First-principles data

* N4Si3 [P63/m, #176], cleavage on the (10-11) plane, β-Si3N4-type structure, cut between atomic planes 0.26 Å apart, with N outermost on both sides: HSE06 on r2SCAN geometries (remark: not checked against measurements; may depend on the slab's thickness) relaxed work of separation W_sep in the 1×1 surface cell (both surfaces combined) 6.10 J/m²
* antipolar orthorhombic (Pbca) Hf0.5Zr0.5O2 with Gd on 3.12% of the cation sites, Ga on 3.12% of the cation sites and compensating vacancies on 1.56% of the O sites, stress-free, one quasi-random Hf15Zr15GdGaO63 cell: LDA (remark: not checked against measurements) total energy relative to the ferroelectric orthorhombic phase (Pca21) -13.8 meV per formula unit